- orthorhombic ordered YSc1.5In1.5N4 (space group Cmm2, No. 35): r2SCAN formation energy from the elements -1.2 eV/atom
- rhombohedral Ge2BiSbTe5 (space group R3m, No. 160): LDA formation energy from the elements -0.1 eV/atom
- InGaAl4N6 (space group R3): LDA (remark: doubtful: it includes the strain energy of another functional's geometry) formation energy from the elements -1.4 eV/atom
- SnPt2S2TeSe3, sheet: MACE-MPA-0+D3(BJ) (machine-learned potential) formation energy from the elements -0.3 eV/atom
- monoclinic Bi4AsTe4Br (space group C2/m, No. 12): PBE+D3 (remark: doubtful: it includes the strain energy of another functional's geometry) formation energy from the elements -0.2 eV/atom
- cubic Sn3C5 (space group P-43m, No. 215): LDA formation energy from the elements 1.2 eV/atom
- tetragonal MoW2Ta2 (space group I4mm, No. 107): PET-MAD-S 1.6 (machine-learned potential) formation energy from the elements -0.1 eV/atom
- tetragonal Cu2ZrSc (space group P4/mmm, No. 123): PBE (remark: doubtful: it includes the strain energy of another functional's geometry) formation energy from the elements -0.2 eV/atom
- orthorhombic calcium zirconium sulfide (space group Pnma, No. 62): PBEsol formation energy from the elements -1.8 eV/atom
- Zn4Se2TeS (space group I-42m): r2SCAN formation energy from the elements -0.8 eV/atom
- cubic SnCs4Te4 (space group P-43m, No. 215): PBE (remark: doubtful: it includes the strain energy of another functional's geometry) formation energy from the elements -0.8 eV/atom
- rhombohedral MoSeTe (space group R3m, No. 160): optB88-vdW (remark: doubtful: it includes the strain energy of another functional's geometry) formation energy from the elements -0.4 eV/atom
- La12AlGaAs2 (space group I4/mmm): RPBE+D3 (remark: doubtful: it includes the strain energy of another functional's geometry) formation energy from the elements -0.4 eV/atom
- ZrSiC2 (space group P63mc): PET-OMAD-S (machine-learned potential) formation energy from the elements 0.0 eV/atom
- hexagonal HgCaP (space group P-62m, No. 189): PBEsol formation energy from the elements -0.6 eV/atom
- trigonal Al2AsBi (space group P3m1, No. 156): LAK (remark: doubtful: it includes the strain energy of another functional's geometry) formation energy from the elements -0.1 eV/atom
- rhombohedral AlGaO3 (space group R-3, No. 148): WC (remark: doubtful: it includes the strain energy of another functional's geometry) formation energy from the elements -2.5 eV/atom
- Sr4Hf2ZrSnO12 (space group P2/m): MACE-MPA-0 (machine-learned potential) formation energy from the elements -3.2 eV/atom
- LaIrSi3 (space group I4mm): PET-MAD-S 1.6 (machine-learned potential) formation energy from the elements -0.9 eV/atom
- LaSi2NbO8 (space group I-4m2): BLYP formation energy from the elements -2.8 eV/atom
- monoclinic ordered MoS1.5Se0.5 (space group C2/m, No. 12): PET-MAD-S 1.6+D3(BJ) (machine-learned potential) formation energy from the elements -1.0 eV/atom
- tetragonal Ti2CN (space group P4/mmm, No. 123): r2SCAN (remark: doubtful: it includes the strain energy of another functional's geometry) formation energy from the elements -1.5 eV/atom
- WMoN2 (space group P3m1): PET-OMat-S (machine-learned potential) formation energy from the elements -0.4 eV/atom
- BN (space group P-6m2): PW91 (remark: doubtful: it includes the strain energy of another functional's geometry) formation energy from the elements -1.3 eV/atom [measured: BN (hexagonal, P63/mmc): formation enthalpy = -254.4 kJ/mol (298 K)]